AM05 gives monoclinic Ag1 Au1 La4 Si4 [Cm, monoclinic] a density of states within about 0.2 eV of the Fermi energy of 0.627 states/eV per atom.
WC+U predicts that beta-Mn₂V₂O₇ [C2/m, monoclinic] (-2.4% biaxial (001) strain at constant perpendicular cell length) has a total magnetic moment per atom of 0.9 μB/atom.
r2SCAN predicts that orthorhombic O2 Te1 [Ima2, orthorhombic] ([001], [100] shear strain component = +4.5%) has an E_strain of 1.047 meV per atom and a shear stress σs of 0.442 GPa.
vdW-DF-C09 predicts that trigonal Ba2 O3 Zn1 [P3̄m1, trigonal] (remark: without LO-TO splitting) has a highest optical phonon frequency at Γ of 431 cm^-1.
LDA predicts that monoclinic Hf1 Mn1 Se4 [C2/m, monoclinic] (remark: doubtful: it includes the strain energy of another functional's geometry) has a ΔEf of -0.7 eV/atom.
r2SCAN gives rhombohedral Cd1 Pb3 Sn1 Te5 [R3m, rhombohedral] an electron effective mass m* of 0.13 m_e.
PBEsol predicts that TlSbTe2 [R3m] (remark: doubtful: the gap is so narrow that the bands may be crossed or inverted) has a computed energy gap of 0.1 eV.
r2SCAN gives orthorhombic Co5 Mo2 Rh1 [Amm2, orthorhombic] a computed energy gap of 0.0 eV.
PBEsol gives tetragonal Au3 Hf5 [P4/mmm, tetragonal] a ΔEf of -0.5 eV/atom.
PBEsol gives tetragonal Br4 Cs2 Mn1 [I4/mmm, tetragonal] (remark: not the ground state) a lowest zone-center optical phonon frequency (negative if imaginary) of 40.77 cm^-1.
PET-MAD-S 1.6 (machine-learned potential) gives tetragonal In2 Zn1 Zr3 [P4/mmm, tetragonal] a ΔEf of -0.4 eV/atom.
r2SCAN gives tetragonal ordered PbSe₀.₅S₀.₅ [P4/mmm, tetragonal] (+1.5% biaxial strain parallel to (001)) a cell length a of 4.366 Å, a unit-cell parameter c of 6.056 Å, a density ρ of 7.559 g/cm^3, an avg. NN distance rNN of 3.028 Å, a minimum first-shell distance around S of 3.028 Å and a first-shell S bond distance (max.) of 3.087 Å.
PET-OMat-S (machine-learned potential) gives trigonal Al1 As1 In2 N2 [P3m1, trigonal] (+2% biaxial (0001) strain at constant perpendicular cell length) an E_strain of 7.939 meV per atom and an average in-plane stress (σxx + σyy)/2 (tensile > 0) of 3.454 GPa.
SCAN predicts that tetragonal Al2 Rh1 [I4/mmm, tetragonal] has a density of states within about 0.2 eV of the Fermi energy of 0.273 states/eV per atom and a mean Fermi speed of 6.269 10⁵ m/s.
PBEsol predicts that hexagonal Cu3 V1 [P6₃/mmc, hexagonal] (remark: not the ground state; without LO-TO splitting) has a highest optical phonon frequency at Γ of 276 cm^-1.
sX-LDA gives hexagonal Mo1 Se6 W2 [P6̄m2, hexagonal] (+0.75% biaxial strain parallel to (0001)) a computed energy gap of 1.3 eV.
PET-MAD-S 1.6 (machine-learned potential) gives hexagonal N1 Sc1 Zr1 [P6̄m2, hexagonal] (remark: without LO-TO splitting) a highest optical phonon frequency at Γ of 541 cm^-1.
PBEsol gives trigonal C9 Si7 [P3m1, trigonal] a computed energy gap of 0.0 eV.
HSE12 predicts that tetragonal Ag1 Cu1 F2 Pb2 S2 [P4̄m2, tetragonal] has a computed minimum direct band gap of 2.963 eV.
PBEsol predicts that SrAg3 [P63/mmc] has a ΔEf of -0.2 eV/atom.
HSE06 gives rhombohedral Cd1 F6 Mo1 [R3̄, rhombohedral] (+1.6% biaxial (0001) strain at constant perpendicular cell length) (remark: doubtful: it relaxed to a cell whose proportions differ from the given one's by over 8%) a total magnetic moment per atom of 0.2 μB/atom.
PET-OMAD-S (machine-learned potential) predicts that hexagonal Au2 In1 Sb2 [P6₃/mmc, hexagonal] has an elastic stiffness constant C11 of 91.89 GPa, an elastic stiffness constant C12 of 80.81 GPa, an elastic stiffness constant C13 of 65.69 GPa, an elastic stiffness constant C33 of 107.2 GPa and an elastic stiffness constant C44 of -1.76 GPa.
mTASK predicts that trigonal C1 Gd2 N2 O2 [P3̄m1, trigonal] has a total magnetic moment per atom of 2.0 μB/atom.
r2SCAN predicts that cubic Cs1 I3 Mn1 [Pm3̄m, cubic] has a total magnetic moment per atom of 0.0 μB/atom.
SCAN predicts that orthorhombic Al3 Nb1 Ru3 Ti1 [Pmm2, orthorhombic] has a density of states within about 0.2 eV of the Fermi energy of 0.687 states/eV per atom.
r2SCAN gives ZrAgF6 [Fm-3m] a density ρ of 3.488 g/cm^3.
MACE-MPA-0 (machine-learned potential) gives ScZn2SbO6 [R3] a Voigt–Reuss–Hill shear modulus of 72.25 GPa, an E_VRH of 188.2 GPa, an elastic stiffness constant C11 of 276.0 GPa, an elastic stiffness constant C12 of 123.5 GPa, an elastic stiffness constant C13 of 101.5 GPa and an elastic stiffness constant C33 of 233.0 GPa.
HSE06 gives orthorhombic Cr2 Hf1 N1 [Cmmm, orthorhombic] a computed energy gap of 0.0 eV.
r2SCAN predicts that tetragonal Cu2 K1 O4 P1 [I4̄2m, tetragonal] has a ΔEf of -1.6 eV/atom.
PET-OMAD-S+D3(BJ) (machine-learned potential) predicts that 2H-YCuO2 [P63/mmc] (-2.4% biaxial strain in the (10-10) plane) has an E_strain of 14.99 meV per atom and an average in-plane stress (σxx + σyy)/2 (tensile > 0) of -6.839 GPa.
HSE06 predicts that NbAlCo [P63/mmc] (on the lattice of NbRuCo) (remark: doubtful: the cells may be in different spin or electronic states, so their differences needn't come from the stated change) has a density of states within about 0.2 eV of the Fermi energy of 0.406 states/eV per atom.
rVV10 predicts that FeBr2 [C2/m] (on the lattice of MnBr2) has an avg. NN distance rNN of 2.665 Å and an average of the 6 shortest interatomic distances from the Fe site of 2.669 Å.